compound & symmetry & system & theory & result \\
\hline
Al$_3$Ga$_4$P$_3$As$_4$ & R3m, #160 & - & PET-OMat-S (machine-learned potential) & Hill shear modulus 42.29 GPa; Hill-averaged Young's modulus 105.2 GPa; C11 131.8 GPa; C12 40.21 GPa; C13 32.33 GPa; C33 141.4 GPa \\
Fe$_3$RuY$_2$ & P6$_3$/mmc, #194 & hafnium-on-yttrium substitution, site fraction 1/12 & r²SCAN & average DOS within approximately ±0.4 eV of the Fermi level 0.745 states/eV per atom; spin polarization P close to the Fermi level -39.22 %; net spin magnetisation per cell 38.34 Bohr magnetons; highest spin magnetic moment among all atomic sites 2.545 Bohr magnetons \\